a mean-field microkinetic model on r²SCAN+rVV10//rev-vdW-DF2 (worse than guessing on published processes) gives thermal Al3Ta ALD on Al-terminated Al3Ta(110) with Ta(N(CH3)2)5 as the tantalum precursor and AlH(CH3)2 as the subsequent co-reactant (doses: 10 Pa for 2 s then 100 Pa for 10 s, with 5 s purges) (remark: this model missed its lab check; the model has no sink for the precursor's carbon, so any that stays limits growth; the cycles deposit an excess of the co-reactant's metal, with solid AlN favoured; the co-reactant alone keeps depositing its own metal) a net Al growth per cycle at 300 °C of 110 atoms/nm² and a net Ta growth per cycle at 300 °C of 0.021 atoms/nm².
a mean-field microkinetic model on r²SCAN+rVV10//rev-vdW-DF2 (worse than guessing on published processes) predicts that thermal ALD of CoAl on Al/Co-terminated CoAl(110) from Co(iPr-dad)2, then AlH(CH3)2 (doses: 10 Pa for 2 s then 100 Pa for 10 s, with 5 s purges, iPr-dad: 1,4-diisopropyl-1,4-diazabutadiene) (remark: this model missed its lab check; the model has no sink for the precursor's carbon, so any that stays limits growth; the slab's lower magnetic state isn't used; no growth of CoAl, with solid C favoured; that may be false, as this functional puts deposition too far uphill) has a net Al growth per cycle at 100 °C of 0.00 atoms/nm² and a net Co growth per cycle at 100 °C of 0.00 atoms/nm².